When NaMoIn2F6 [Fm-3m] is calculated with HSE06, the density is 4.670 g/cm³, the mean distance to the nearest neighbour is 2.282 Å, the lattice constant a is 8.698 Å and the mean distance from the In site to its 12 nearest neighbours is 3.077 Å.

We ran PBEsol on K2AgLiTeSe [I212121] and found that its volume is 27 Å³/atom.

We ran r2SCAN on Nb11Os [Immm] (12 GPa) and found that its longest distance from Os to its first shell of neighbours is 2.767 Å and its change in volume is -5.505 %.

We ran r2SCAN on Ga5P2As3 [I-4m2] and found that its formation energy is -0.5 eV/atom.